beta-gallium(II) telluride by rev-vdW-DF2 -> electronic DOS in a window of about ±0.4 eV centered on the Fermi energy 0.032 states/eV per atom
PtTiNb2S8 (P3m1, trigonal), neutral interstitial sulfur, simulation box of 36 atoms by r²SCAN -> electronic DOS in a window of about ±0.4 eV centered on the Fermi energy 0.360 states/eV per atom
Si5Ge3N16 (P-1, triclinic) by r²SCAN -> hole conductivity effective mass (directional harmonic mean) 0.710 mₑ, mixing energy relative to SiN2 and GeN2 in the Pa-3 structure 16.37 meV atom⁻¹
TiFeCuAl (F-43m, cubic), (110) face, 12.4 Å slab by HSE06 -> workfunction 4.3 eV
YRh2Zn2 (P4/mbm, tetragonal), (100) face, 10.8 Å slab by rev-vdW-DF2 -> electronic DOS in a window of about ±0.2 eV centered on the Fermi energy 0.489 states/eV per atom
BaAs2P (C2/m, monoclinic), (001) face, 4.5 Å slab by r²SCAN -> γ_surf 0.4 J/m2
KPdH (Cmcm), (100) surface, 8.2 Å film by HSE06 -> calculated direct gap Eg,dir 1.485 eV
Ti6PtNiSi8 (Pm, monoclinic), neutral titanium monovacancy (site 3 of 6), simulation box of 32 atoms by LDA -> electronic DOS in a window of about ±0.4 eV centered on the Fermi energy 0.627 states/eV per atom
SnGe3Se3Te (R3m), (11-20) surface, 6.1 Å film by PBEsol -> γ_surf 0.4 J/m2
CsCl-type ScZn, (110) face, 4.7 Å slab by LDA -> workfunction 3.2 eV
Cd3Zn3S2Se4 (P3m1), neutral Cd-on-Zn antisite (next to 3 S and 1 Se), 48-atom cell, from the pure elements by LDA (remark: doubtful: it includes the strain energy of another functional's geometry) -> defect formation enthalpy ΔHf -0.1 eV
TaNb3Ru4 (P4/mmm, tetragonal), (110) face, 4.3 Å slab by HSE12s (remark: doubtful: it includes the strain energy of another functional's geometry) -> γ_surf 2.6 J/m2
LaAgO (P4/nmm, tetragonal), (100) face, 10.0 Å slab by PBEsol -> γ_surf 0.8 J/m2
Ti2Ru3Ga (P-3m1, trigonal), (10-10) face, 3.7 Å slab by r²SCAN -> γ_surf 2.8 J/m2
MoNiB2, thin (001)-oriented layer, ≈13-Å-thick layer with the outermost Ni substituted by Ir, indices in the ordered crystal's lattice basis by HSE06 -> workfunction 4.8 eV
perovskite potassium nickel trifluoride (Pm-3m, cubic), indium-for-nickel substitution, 1 of 6 replaced by PBEsol -> energy of substitution -0.8 eV
Hf5ZrTi2N4 (P1, triclinic), neutral titanium monovacancy, 36-atom host supercell, chemical potentials taken from the elemental phases by vdW-DF3-opt1 (remark: doubtful: it includes the strain energy of another functional's geometry) -> defect formation enthalpy ΔHf 3.9 eV
IrGa4Al (I4/mcm, tetragonal) by PET-OMat-S (machine-learned potential) -> polycrystalline shear modulus in the Voigt-Reuss-Hill approximation 43.21 GPa, isotropic Young's modulus in the Voigt–Reuss–Hill (VRH) scheme 113.3 GPa, C11 176.5 GPa, C12 38.74 GPa, C13 63.93 GPa, C33 223.7 GPa
CrAl8 (I4/mmm, tetragonal), (001) face, 7.8 Å slab by PBEsol -> workfunction 4.4 eV
GaAl7P7As (Cm, monoclinic), neutral lithium interstitial defect, 32-atom host supercell, chemical potentials taken from the elemental phases by PET-OMAD-S+D3(BJ) (machine-learned potential) -> defect formation enthalpy ΔHf -0.8 eV
Ni2In3 (P-3m1, trigonal), iridium-for-indium substitution (6-fold site), 1 of 18 replaced by r²SCAN -> cell parameter a 4.370 Å, lattice constant c 5.260 Å, average distance from the dopant site to its 6 nearest neighbors 2.654 Å, relative change in volume per atom -1.131 %
HfVO4 (P2/c, monoclinic), (010) face, 15.3 Å slab by r²SCAN+D3(BJ)-ATM -> electron affinity 5.3 eV
TiNb3C2P2 (P3m1, trigonal), sulfur-for-phosphorus substitution (next to 3 Nb and 3 Ti), 1 of 8 replaced by HSE06 -> energy of substitution -0.4 eV
Ta2NbN3 (P-6, hexagonal), tungsten-for-niobium substitution, 1 of 6 replaced by r²SCAN -> energy of substitution 2.7 eV
Co3Ni2Ag3 (Cmmm) by AM05+SOC -> electronic DOS in a window of about ±0.4 eV centered on the Fermi energy 1.307 states/eV per atom, maximum local spin moment 1.777 μ_B, maximum absolute local orbital moment 0.149 μ_B
Sc2TiVO6 (R3), Hf substituting for Sc (site 2 of 2), 12.5% Hf by r²SCAN (remark: not the ground state) -> cell parameter a 5.218 Å, lattice constant c 14.08 Å, average distance from the dopant site to its 6 nearest neighbors 2.101 Å, relative change in volume per atom 0.925 %
CuZn2AlS4 (I-42m, tetragonal), lead-for-aluminum substitution, 1 of 5 replaced by PBEsol -> net spin magnetization integrated over the cell 0.926 μ_B, maximum local spin moment 0.110 μ_B
Cr4CuTe8 (F-43m, cubic) by vdW-DF-C09 -> electronic DOS in a window of about ±0.4 eV centered on the Fermi energy 0.458 states/eV per atom, spin polarization around the Fermi energy 37.52 %, maximum local spin moment 2.881 μ_B
cesium dibromoiodide (R-3m, rhombohedral) by HSE06 (remark: doubtful) -> hole conductivity effective mass (directional harmonic mean) 1.608 mₑ
RhCu8 (I4/mmm, tetragonal) by r²SCAN -> cell parameter a 7.615 Å, lattice constant c 3.649 Å, D_calc 9.595 g/cm^3, mean nearest-neighbour distance 2.513 Å, minimum distance between any two atoms 2.495 Å
SrMgBiI (R-3m, rhombohedral) by rVV10 -> conduction-band effective mass 0.14 mₑ
Ta2Nb2Ir (Fmmm, orthorhombic) by r²SCAN -> D_calc 14.31 g/cm^3, mean nearest-neighbour distance 2.792 Å, average distance between Nb and its 14 nearest neighbours 3.015 Å